| crystal | symmetry | theory | remark | mixing energy relative to CaSnO₂ and GeSnO₂ in the P4mm structure [meV atom⁻¹] |
|---|---|---|---|---|
| CaGe₂Sn₃O₆ | Cm | PBE | doubtful: the cell and its end members may not have kept one structure | -17.25 |